| formula | symmetry | system | functional | remark | result |
|---|---|---|---|---|---|
| CaIrB | C2/m, No. 12 | - | GAM | - | DOS within ~0.4 eV of E_F 0.285 states/eV per atom |
| PdPt3Ge2 | Pmc21 | neutral Pd-on-Ge antisite (next to 4 Pd and 5 Pt), 24-atom cell | DFT-HSE06 | - | DOS within ~0.4 eV of E_F 0.316 states/eV per atom |
| HfTa₅C₆ | P4/mmm, No. 123 | B(C) (site 3 of 4), site fraction 1/24 | SOGGA | - | DOS within ~0.4 eV of E_F 0.293 states/eV per atom |
| Mg3Y3Zn2Al | P31m | - | DFT-HSE06 | - | DOS within ~0.4 eV of E_F 0.483 states/eV per atom |
| Nb₁₄FePt | P4/mmm, No. 123 | V(Nb)[0] (site 3 of 5), periodic cell with 32 atoms | DFT-r2SCAN | - | DOS within ~0.4 eV of E_F 0.800 states/eV per atom |
| Pd₃Au₃Ag | P6₃/m, No. 176 | Ag(Pd)[0], periodic cell with 28 atoms | DFT-HSE06 | doubtful: the average over energy may be far from the value at the Fermi level itself, and can even change the other way | DOS within ~0.4 eV of E_F 0.258 states/eV per atom |
| Nb₅Bi | C2/m, No. 12 | Sb(Bi), site fraction 1/4 | TASK | - | DOS within ~0.4 eV of E_F 0.691 states/eV per atom |
| Zr₆FeSn₂ | P6̄2m, No. 189 | - | vdW-DF3-opt1 | - | DOS within ~0.4 eV of E_F 1.061 states/eV per atom |
| Zr₃W₃N₄ | C2, No. 5 | V(N)[0] (site 1 of 2), periodic cell with 30 atoms | DFT (LDA) | - | DOS within ~0.4 eV of E_F 0.447 states/eV per atom |
| HfPdCu | P4/mmm, No. 123 | - | DFT-r2SCAN | - | DOS within ~0.4 eV of E_F 0.419 states/eV per atom; G_H 61.04 GPa; polycrystalline Young's modulus (Hill) 162.9 GPa; C11 200.7 GPa; C12 155.3 GPa; C13 118.9 GPa |
| NbMo₃S₂Se₆ | P3m1, No. 156 | - | GFN1-xTB (tight binding) | doubtful: it relaxed to a cell whose proportions differ from the given one's by over 8% | DOS within ~0.4 eV of E_F 0.360 states/eV per atom |
| Cu3Au-type TiPt₃ | - | - | LDA (VWN) | - | DOS within ~0.4 eV of E_F 0.811 states/eV per atom |
| WTiSn₂S₈ | C2/m, No. 12 | Hᵢ[0], periodic cell with 24 atoms | DFT-HSE06 | - | DOS within ~0.4 eV of E_F 0.260 states/eV per atom |
| V₂P (divanadium phosphide) | Pnma, No. 62 | - | DFT-HSE06 | - | DOS within ~0.4 eV of E_F 0.532 states/eV per atom |
| Ru5Rh2Al7 | P2/m | - | DFT-r2SCAN | - | DOS within ~0.4 eV of E_F 0.565 states/eV per atom |
| Y₆Ru₈BiSb | P2/m, No. 10 | - | MS-B86bl | - | DOS within ~0.4 eV of E_F 0.588 states/eV per atom; Y₃Ru₄Sb–Y₃Ru₄Bi mixing energy (R3̄m endmembers as reference) 0.317 meV/atom |
| MnFe3Si8 | P4/mmm | As substituting for Si (site 1 of 4), 12.5% As | DFT (LDA) | - | DOS within ~0.4 eV of E_F 0.468 states/eV per atom; spin polarization P close to the Fermi level 2.94 %; total spin moment m_s of the cell 0.164 μ_B; maximum site-projected spin moment 0.173 μ_B |
| Pt₆ZnSb | P4/mmm, No. 123 | V(Pt)[0] (next to 8 Pt and 4 Zn), periodic cell with 32 atoms | SOGGA | - | DOS within ~0.4 eV of E_F 0.523 states/eV per atom |
| PtPd₂Al | Fmmm, No. 69 | - | OFR2 | - | DOS within ~0.4 eV of E_F 0.587 states/eV per atom |
| BaMg₆Ag₂ | P4/mmm, No. 123 | - | DFT-r2SCAN | - | DOS within ~0.4 eV of E_F 0.473 states/eV per atom |
| MgSc₂In | Fm3̄m, No. 225 | - | DFT-HSE06 | - | DOS within ~0.4 eV of E_F 0.576 states/eV per atom |
| Sn₃Si₅C₆Ge₂ | P1, No. 1 | P(C) (site 4 of 6), site fraction 1/12 | DFT (LDA) | doubtful: the cells may differ in a second way, such as a distortion that only some of them made, so their differences needn't come from the stated change | DOS within ~0.4 eV of E_F 0.177 states/eV per atom |
| Sr2LaRh4Sb3 | P-4m2 | neutral Sb vacancy (4-fold site), 30-atom cell | DFT-PBEsol | - | DOS within ~0.4 eV of E_F 0.693 states/eV per atom |
| HfNbNiSi₂ | C2/m, No. 12 | - | r2SCAN+SOC | - | DOS within ~0.4 eV of E_F 0.478 states/eV per atom |